Calculated properties

rev-vdW-DF2//r²SCAN+rVV10 gives initially bare Mo(110), after adsorbing 4.8 Cl per nm² (0.84 nm² cell) (remark: r2SCAN+rVV10 missed its lab check on level shifts) a work function Φ of 4.66 eV and a Φ(modified) − Φ(unmodified) of -0.12 eV. r²SCAN+rVV10 predicts that the etch step *NH + HCl(g) → Cl (on 1 Ga) + *NH-H (HCl splitting its H-Cl bond) on GaN(101̄0) with each topmost Ga capped by one NH₂ and each topmost N by one H (0.99 nm² cell) (remark: the saddle covers only a later part of the step) has a N-H distance at the transition state (a bond that the reaction forms) of 1.02 Å and a chlorine–hydrogen separation in the transition state for the bond that breaks of 2.03 Å.